Compound  Symmetry  System  Theory  Defect formation energy [eV]
ordered Sn0.5Ge0.5O2  No. 65  neutral point defect V(Ge), relative to the pure elements, supercell of 24 atoms  MACE-MPA-0 (machine-learned potential)  10.97
Sc3In2N5  C2/m  neutral In vacancy, 30-atom cell, from the pure elements  MACE-MPA-0 (machine-learned potential)  2.05